formula; space group; functional; remark; E_form [eV atom⁻¹]; observed
Rb4BiAsSb4; Fmm2; DFT-PBEsol; doubtful: it relaxed to a cell whose proportions differ from the given one's by over 8%; -0.31; -
ScAuIn; F-43m; DFT-PBEsol; -; -0.61; -
TiCuZnIn; F-43m; BEEF-vdW; -; 0.00; -
ZnTl₂; I4/mcm; PET-OMat-S (machine-learned potential); -; 0.07; -
Mg3CuGa3Ge2; P-62m; r2SCAN+SOC; -; -0.14; -
RbCrSe₂; I-4m2; DFT-r2SCAN; -; -0.91; -
WInO₄; P2₁/c; DFT-PBEsol; -; -1.87; -
ordered HgS₀.₄Se₀.₄Te₀.₂; Imm2; DFT (LDA); -; -0.20; -
Nb₇Au; P4/mmm; DFT-HSE06; -; -0.08; -
inverse spinel Mg₂TiO₄; Imma; DFT-r2SCAN; -; -3.14; Mg2TiO4 (Fd-3m): formation enthalpy = -2164 kJ/mol (298 K)
B₄PAsSb₂; I-42m; r2SCAN+D3(BJ); doubtful: it includes the strain energy of another functional's geometry; 0.10; -
Sr2Cu2SSeF2; P4mm; SevenNet-l3i5 (machine-learned potential); -; -2.07; -
PtAlSi; P4/nmm; MS2; doubtful: it includes the strain energy of another functional's geometry; -0.57; -
Hf₃TiCN₃; P4/mmm; DFT-r2SCAN; -; -1.72; -
Zr3N4; Fd-3m; DFT-r2SCAN; -; -1.77; -
CaPb₃F₈; Pm-3m; PET-MAD-S 1.6 (machine-learned potential); -; -3.00; -